Simulation summary

We ran DFT (r2SCAN) on the (11-20) face of AlPdSr2 (space group R3m) (8.7-Å-thick slab) (remark: doubtful) and found that its density of electronic states g(E) within roughly 0.2 eV on either side of the Fermi level is 0.901 states/eV per atom.

We ran DFT (PBEsol) on the (100) face of B4HfNb2 (space group Immm) (7.9-Å-thick slab) and found that its density of electronic states g(E) within roughly 0.2 eV on either side of the Fermi level is 0.304 states/eV per atom.

We ran DFT (r2SCAN) on the (110) face of IrMnTaTi (space group F-43m) (8.7-Å-thick slab) (remark: doubtful) and found that its density of electronic states g(E) within roughly 0.2 eV on either side of the Fermi level is 0.622 states/eV per atom, its spin polarization P close to the Fermi level is -30.12 % and its maximum local spin moment is 2.402 μ_B.

We ran HISS on the (001) face of FePt2 (space group I41/amd) (5.7-Å-thick slab) and found that its density of electronic states g(E) within roughly 0.2 eV on either side of the Fermi level is 0.495 states/eV per atom and its maximum local spin moment is 3.727 μ_B.

We ran DFT (r2SCAN) on the (100) face of CHf2N2Nb (space group I4mm) (9.5-Å-thick slab) and found that its density of electronic states g(E) within roughly 0.2 eV on either side of the Fermi level is 0.426 states/eV per atom.

We ran AM05 on BiPt2Sn (space group P-6m2) and found that its density of electronic states g(E) within roughly 0.2 eV on either side of the Fermi level is 0.414 states/eV per atom and its mean carrier speed at the Fermi energy is 8.383 10⁵ m/s.

We ran r²SCAN+D3(BJ)-ATM on the (110) face of Ag2Ba4Pt (space group C2/m) (9.0-Å-thick slab) and found that its density of electronic states g(E) within roughly 0.2 eV on either side of the Fermi level is 0.734 states/eV per atom.

When the (110) face of MoNi2Ru2 (space group I4mm) (3.7-Å-thick slab) is calculated with DFT (r2SCAN), the density of electronic states g(E) within roughly 0.2 eV on either side of the Fermi level is 1.354 states/eV per atom.

We ran hybrid DFT (HSE06) on the (001) face of CuSi4Zr2 (space group Cmcm) (5.5-Å-thick slab) and found that its density of electronic states g(E) within roughly 0.2 eV on either side of the Fermi level is 0.428 states/eV per atom.

When a (110) film of Au2MgSc (roughly 9 angstroms thick) is calculated with WC, the density of electronic states g(E) within roughly 0.2 eV on either side of the Fermi level is 0.604 states/eV per atom.

When a (100) film of MoCo2Pt (about 7 Å thick, with Ir for the outermost Co) is calculated with DFT (PBEsol), the density of electronic states g(E) within roughly 0.2 eV on either side of the Fermi level is 1.132 states/eV per atom, the spin polarization P close to the Fermi level is -16.81 % and the maximum local spin moment is 1.170 μ_B.

We ran optB88-vdW on La3N2S (space group P-3m1) and found that its density of electronic states g(E) within roughly 0.2 eV on either side of the Fermi level is 0.212 states/eV per atom.

When the (010) face of Ge2PdPt5Si (space group Amm2) (5.7-Å-thick slab) is calculated with r²SCAN+D3(BJ), the density of electronic states g(E) within roughly 0.2 eV on either side of the Fermi level is 0.534 states/eV per atom.

When iron(II) fluoride (space group C2/m) is calculated with WC (remark: not the ground state), the density of electronic states g(E) within roughly 0.2 eV on either side of the Fermi level is 0.529 states/eV per atom, the spin polarization P close to the Fermi level is -100 % and the maximum local spin moment is 3.661 μ_B. Measurements on FeF2 (P42/mnm) find an ordered moment of 4 μB (for Fe, 23 K).

When the (101) face of CuSr2 (space group I4/mcm) (12.9-Å-thick slab) is calculated with r²SCAN+SOC, the density of electronic states g(E) within roughly 0.2 eV on either side of the Fermi level is 0.744 states/eV per atom.

When MnRh2Al3 (space group P4/mmm) is calculated with DFT (r2SCAN), the density of electronic states g(E) within roughly 0.2 eV on either side of the Fermi level is 0.269 states/eV per atom, the spin polarization P close to the Fermi level is 3.77 % and the maximum local spin moment is 3.011 μ_B.

We ran DFT (PBEsol) on the (100) face of cobalt monogermanide (space group Pnma) (13.4-Å-thick slab) and found that its density of electronic states g(E) within roughly 0.2 eV on either side of the Fermi level is 0.857 states/eV per atom, its spin polarization P close to the Fermi level is -21.46 % and its maximum local spin moment is 0.851 μ_B.

We ran MS-B86bl on the (10-10) face of AgCa3Ga3Sn2 (space group P-62m) (18.8-Å-thick slab) (remark: doubtful) and found that its density of electronic states g(E) within roughly 0.2 eV on either side of the Fermi level is 0.396 states/eV per atom.

When the (110) face of In5Mg4Zn (space group P4/mmm) (4.5-Å-thick slab) is calculated with r²SCAN+SOC (remark: doubtful), the density of electronic states g(E) within roughly 0.2 eV on either side of the Fermi level is 0.468 states/eV per atom.

When the (0001) face of Co2CuSc4 (space group R-3m) (14.1-Å-thick slab) is calculated with hybrid DFT (HSE06), the density of electronic states g(E) within roughly 0.2 eV on either side of the Fermi level is 0.578 states/eV per atom.

When the (111) surface of L12 ZrAl3 (space group Pm-3m) (9.4 Å film) is calculated with hybrid DFT (HSE06), the density of electronic states g(E) within roughly 0.2 eV on either side of the Fermi level is 0.261 states/eV per atom.

We ran hybrid DFT (HSE06) on a (10-10) film of In2Rh (thickness ~13 Å, Mg replacing the outermost In atoms) and found that its density of electronic states g(E) within roughly 0.2 eV on either side of the Fermi level is 0.317 states/eV per atom.

We ran r²SCAN+D3(BJ)-ATM on the (010) face of GeNSr2Zn (space group P21/m) (7.5-Å-thick slab) and found that its density of electronic states g(E) within roughly 0.2 eV on either side of the Fermi level is 0.739 states/eV per atom.

We ran mBEEF on the (001) face of C2RhU2 (space group I4/mmm) (18.5-Å-thick slab) and found that its density of electronic states g(E) within roughly 0.2 eV on either side of the Fermi level is 1.422 states/eV per atom, its spin polarization P close to the Fermi level is 81.39 % and its maximum local spin moment is 1.650 μ_B.